Calculated properties

With PBEsol on r²SCAN geometries, we obtain for a substitutional W impurity at the Rh site in rhodium aluminide [Pm3̄m, no. 221] (remark: not checked against measurements) a W impurity formation energy, referenced to bulk W and bulk Rh of 3.04 eV. With rev-vdW-DF2 + harmonic transition-state theory, we obtain for P diffusion into the Pd(111) surface (1.7 P atoms/nm², from the lowest-energy site within 2.15 Å below the surface to the lowest-energy site at a depth of 2.15–4.3 Å) (remark: not checked against measurements) a rate constant at 200 °C expressed as log₁₀(k/s⁻¹) of -22.1, a rate constant at 300 °C expressed as log₁₀(k/s⁻¹) of -16.0 and a rate constant at 400 °C expressed as log₁₀(k/s⁻¹) of -11.7. With binary-encounter-Bethe (BEB) theory on G0W0 levels//ωB97X-D3(BJ), we obtain for gaseous BMe2(O2CH) (name: (formato)dimethylborane) (remark: not checked against measurements) an electron-impact ionization rate constant (Maxwellian EEDF, T_e = 2 eV) of 1.4e-16 m³/s, an electron-impact ionization rate constant (Maxwellian EEDF, T_e = 3 eV) of 1.6e-15 m³/s, an electron-impact ionization rate constant (Maxwellian EEDF, T_e = 5 eV) of 1.3e-14 m³/s and an electron-impact ionization rate constant (Maxwellian EEDF, T_e = 10 eV) of 7.9e-14 m³/s. With r²SCAN+rVV10, we obtain for a gain peak (mostly the O-H stretch of hydrogen-bonded OH bonded to Si; the higher in wavenumber of 2 such) in the infrared difference spectrum (after less before, reacting groups only, field normal to the surface, 20 cm-1 line width) of the step O-MoCl4* + H2O → O-MoCl3(OH)* + HCl (earlier: MoCl5 binds at O-H and loses Cl as HCl) on α-cristobalite SiO₂(101) with a single-silanol density of 4.9 nm⁻² (computational cell 1.6 nm² in area) (remark: such values missed their lab check in r2SCAN+rVV10; the product may have lower forms) a vibrational frequency in the harmonic approximation of 3653 cm-1. Calculations on the dissociation step *CH₃OH → *CH₃ + *OH on O/Ir(111) with 9.7 O atoms per nm² already on the surface (slab area 1.03 × 10⁻¹⁴ cm² per cell) with harmonic transition-state theory on RPBE//rev-vdW-DF2 (remark: the layer rearranges into a higher form than its reference, and a lower one may exist; the barrier may be too high, as the path starts above the reactants' lowest state; the search may have missed a lower arrangement of the layer; the reactant is unbound in this method, so this means little) yield a log10(k_1/s⁻¹), forward step, T = 200 °C of -11.4, a log10(k_1/s⁻¹), forward step, T = 300 °C of -7.1 and a log10(k_1/s⁻¹), forward step, T = 400 °C of -4.0. Calculations on nitrogen-doped 2H-MoTe₂ (P63/mmc) at a doping concentration of 1.6×10²¹ cm⁻³ (6.25% of Te sites) (layered crystal in bulk form, neutral dopant superlattice, r2SCAN+rVV10 cell parameters of the undoped host, SOC excluded) with r²SCAN on r²SCAN+rVV10 geometries (remark: not checked against measurements) yield a computed mean energy of the second-lowest impurity band in the gap above the valence band edge of 1.10 eV, a computed E − E_V at the bottom of the second-lowest in-gap impurity band of 0.79 eV, a computed upper edge of the second-lowest in-gap impurity band relative to the VBM of 1.27 eV, an occupation of the second-lowest in-gap impurity band of 0.0 %, a share on N of the second-lowest impurity band in the gap of 0.0 % and a weight on atoms neighboring N of the second-lowest impurity band in the band gap of 77 %. With r²SCAN molecular dynamics, we obtain for one impact of a neutral 50 eV Ar atom on bare TiN(100) (incident along the normal, on a line that passes 0.63 Å from N at the top and 1.49 Å from Ti 0.2 Å below the top, slab at 0 K, depths below the host's highest atom, negative above it) (remark: one trajectory, not a mean) an instantaneous penetration depth of the projectile at 24.6 fs of -0.47 Å, an instantaneous penetration depth of the projectile at 31.9 fs of 0.06 Å, an instantaneous penetration depth of the projectile at 93 fs of 0.43 Å, an instantaneous penetration depth of the projectile at 149.4 fs of -1.33 Å, an instantaneous penetration depth of the projectile at 174.8 fs of -2.54 Å and an instantaneous penetration depth of the projectile at 204.8 fs of -4.36 Å. Calculations on the Al–vacancy pair (V_Si–Al_Si) in c-elemental silicon (lowest formation energy configuration for each q) with hybrid DFT (HSE06) (remark: it may have changed its form) yield a change in defect formation energy at -1.5% volumetric strain under hydrostatic deformation, charge state +1, Fermi level at the VBM of -149 meV, a ΔE_f at -2% biaxial strain in the (001) plane, lowest-energy defect orientation, q = +1, E_F = E_VBM of -246 meV, a ΔE_f at +2% biaxial strain in the (001) plane, lowest-energy defect orientation, q = +1, E_F = E_VBM of 165 meV and a formation energy at -1% strain under [110] uniaxial stress relative to the unstrained crystal, charge state +1, energetically most favourable orientation, Fermi level at the valence band maximum of -5 meV.